First-principles data

Calculations on an O atom (bonded to 1 In and 3 Zn; 3.81 Å from the defect) at an O vacancy (charge +2; the missing O was bonded to 1 Ga and 2 Zn; nearest metals Zn at 1.9 Å, Ga at 2.1 Å, Zn at 2.6 Å, Zn at 2.8 Å and Zn at 3.3 Å) in amorphous InGaZnO4 with LAK on r2SCAN geometries (remark: such values missed their lab check; a learned potential made the glass) yield a NQCC C_Q for ¹⁷O of 3.35 MHz.